* amorphous 2:1:2 indium-gallium-zinc oxide, O atom (bonded to 1 In, 1 Ga and 1 Zn at 1.91 to 2.07 Å), quenched, defect-free, sample ID 1: LAK on r2SCAN geometries (remark: such values missed their lab check; a learned potential made the glass) nuclear quadrupole coupling constant C_Q of ¹⁷O 5.16 MHz
* amorphous 4:2:3 indium-gallium-zinc oxide, O atom (bonded to 2 In and 2 Zn; 3.34 Å from the defect) at an O vacancy holding one H (charge -1; as H on metal; the missing O was bonded to 2 In and 2 Ga; nearest metals In at 1.5 Å, Zn at 1.7 Å, In at 2.3 Å, Ga at 2.8 Å and Ga at 3.7 Å): LAK on r2SCAN geometries (remark: such values missed their lab check; a learned potential made the glass; metals trap two of the electrons, and in HSE06 such forms are almost never as stable as charge +1) nuclear quadrupole coupling constant C_Q of ¹⁷O -1.53 MHz
* amorphous 2:1:1 indium-gallium-zinc oxide, O atom (bonded to 4 In; 3.97 Å from the defect) at interstitial H (charge -1; as a hydroxyl; nearest metals Ga at 2.4 Å, In at 2.7 Å, In at 2.9 Å, Zn at 2.9 Å and In at 3.1 Å): LAK on r2SCAN geometries (remark: such values missed their lab check; a learned potential made the glass; the structure isn't a minimum in HSE06; it may ionize in a larger cell; metals trap two of the electrons, and in HSE06 such forms are almost never as stable as charge +1; includes a lasting rearrangement of the glass) nuclear quadrupole coupling constant C_Q of ¹⁷O 2.21 MHz
* amorphous 5:1:6 indium-gallium-zinc oxide, O atom (bonded to 3 In and 1 Zn; 3.64 Å from the defect) at interstitial H (charge +1; as a hydroxyl; nearest metals Zn at 2.5 Å, In at 2.6 Å, In at 2.7 Å, In at 3.1 Å and Ga at 3.2 Å): r2SCAN (remark: such values missed their lab check; a learned potential made the glass; the sign means little, as η is near 1) nuclear quadrupole coupling constant C_Q of ¹⁷O -2.35 MHz, asymmetry parameter of the nuclear quadrupole interaction 0.91
* low-density non-crystalline InGaZnO4 (mass density 5.24 g/cm³), O atom (bonded to 1 In and 3 Zn; 2.96 Å from the defect) at interstitial H (charge +1; as a hydroxyl; nearest metals Ga at 2.4 Å, Zn at 2.7 Å, Zn at 2.9 Å, Zn at 2.9 Å and Ga at 3.1 Å): LAK on r2SCAN geometries (remark: such values missed their lab check; a learned potential made the glass) nuclear quadrupole coupling constant C_Q of ¹⁷O 2.95 MHz
* amorphous form of In2O3, O atom (bonded to 4 In; 2.67 Å from the defect) at interstitial H (charge -1; as H on metal; nearest metals In at 1.9 Å, In at 1.9 Å, In at 2.7 Å, In at 2.7 Å and In at 3.4 Å): r2SCAN (remark: such values missed their lab check; a learned potential made the glass; usually not the lowest form at this charge; includes a lasting rearrangement of the glass) nuclear quadrupole coupling constant C_Q of ¹⁷O 3.67 MHz, asymmetry parameter of the nuclear quadrupole interaction 0.28
* amorphous In-Ga oxide (In:Ga = 1:2), O atom (bonded to 1 In and 2 Ga; 2.86 Å from the defect) at interstitial H (charge +1; as a hydroxyl; nearest metals Ga at 2.5 Å, In at 2.6 Å, In at 2.6 Å, In at 2.9 Å and In at 2.9 Å): r2SCAN (remark: such values missed their lab check; a learned potential made the glass; includes a lasting rearrangement of the glass) nuclear quadrupole coupling constant C_Q of ¹⁷O 5.16 MHz, asymmetry parameter of the nuclear quadrupole interaction 0.71
* amorphous 2:1:3 indium-gallium-zinc oxide, O atom (bonded to 2 In, 1 Ga and 1 Zn; 3.41 Å from the defect) at an O vacancy (charge 0; the missing O was bonded to 2 In and 2 Zn; nearest metals Zn at 1.6 Å, In at 1.7 Å, In at 2.4 Å, Zn at 2.4 Å and Zn at 3.7 Å): r2SCAN (remark: such values missed their lab check; a learned potential made the glass) nuclear quadrupole coupling constant C_Q of ¹⁷O -2.38 MHz, asymmetry parameter of the nuclear quadrupole interaction 0.87
* amorphous 3:1:2 indium-gallium-zinc oxide, O atom (bonded to 3 In and 1 Zn at 2.09 to 2.16 Å), quenched, defect-free, sample ID 7: r2SCAN with semicore states (remark: such values missed their lab check; a learned potential made the glass) nuclear quadrupole coupling constant C_Q of ¹⁷O 3.01 MHz
* Ga-Zn-O in the amorphous phase (Ga:Zn at. ratio 5:1), O atom (bonded to 3 Ga; 2.93 Å from the defect) at an O vacancy (charge +2; the missing O was bonded to 3 Ga; nearest metals Ga at 2.3 Å, Ga at 2.3 Å, Ga at 2.6 Å, Ga at 2.8 Å and Ga at 3.5 Å): HSE06 on r2SCAN geometries (remark: such values missed their lab check; a learned potential made the glass) nuclear quadrupole coupling constant C_Q of ¹⁷O 6.58 MHz
* In-Zn-O in the amorphous phase (In:Zn at. ratio 2:1), O atom (bonded to 3 In and 1 Zn; 3.57 Å from the defect) at an O vacancy (charge 0; the missing O was bonded to 3 In; nearest metals In at 1.7 Å, In at 1.8 Å, In at 2.8 Å, In at 3.3 Å and In at 3.7 Å): r2SCAN (remark: such values missed their lab check; a learned potential made the glass) nuclear quadrupole coupling constant C_Q of ¹⁷O 2.54 MHz, asymmetry parameter of the nuclear quadrupole interaction 0.78
* amorphous 1:2:1 indium-gallium-zinc oxide, O atom (bonded to 2 Ga and 1 Zn; 2.92 Å from the defect) at an O vacancy (charge 0; the missing O was bonded to 3 Ga; nearest metals Ga at 1.6 Å, Ga at 1.8 Å, Ga at 2.4 Å, Zn at 2.7 Å and Ga at 3.5 Å): r2SCAN (remark: such values missed their lab check; a learned potential made the glass) nuclear quadrupole coupling constant C_Q of ¹⁷O 4.72 MHz, asymmetry parameter of the nuclear quadrupole interaction 0.63
* amorphous 3:1:1 indium-gallium-zinc oxide, O atom (bonded to 2 In, 1 Ga and 1 Zn; 3.46 Å from the defect) at an O vacancy (charge 0; the missing O was bonded to 3 In; nearest metals In at 1.9 Å, In at 1.9 Å, In at 2.0 Å, Ga at 3.5 Å and In at 3.8 Å): LAK on r2SCAN geometries (remark: such values missed their lab check; a learned potential made the glass) nuclear quadrupole coupling constant C_Q of ¹⁷O 2.77 MHz
* In-Ga-O in the amorphous phase (In:Ga at. ratio 1:1), O atom (bonded to 3 In and 1 Ga; 3.04 Å from the defect) at interstitial H (charge -1; as H on metal; nearest metals In at 1.9 Å, In at 2.3 Å, In at 2.7 Å, In at 3.2 Å and Ga at 3.4 Å): LAK on r2SCAN geometries (remark: such values missed their lab check; a learned potential made the glass; usually not the lowest form at this charge) nuclear quadrupole coupling constant C_Q of ¹⁷O -1.33 MHz
* amorphous In-Ga-Zn oxide (In:Ga:Zn = 10:1:1), O atom (bonded to 3 In and 1 Ga at 1.95 to 2.22 Å), defect-free, quenched sample 3: r2SCAN (remark: such values missed their lab check; a learned potential made the glass) nuclear quadrupole coupling constant C_Q of ¹⁷O -3.06 MHz, asymmetry parameter of the nuclear quadrupole interaction 0.59
* amorphous 1:3:2 indium-gallium-zinc oxide, O atom (bonded to 2 Ga and 1 Zn; 3.02 Å from the defect) at an O vacancy holding two H (charge +2; as one H on metal and a hydroxyl; the missing O was bonded to 1 Ga and 3 Zn; nearest metals Ga at 1.7 Å, Zn at 2.1 Å, Zn at 2.2 Å, Zn at 2.7 Å and Ga at 3.0 Å): r2SCAN (remark: such values missed their lab check; a learned potential made the glass; includes a lasting rearrangement of the glass) nuclear quadrupole coupling constant C_Q of ¹⁷O 5.70 MHz, asymmetry parameter of the nuclear quadrupole interaction 0.22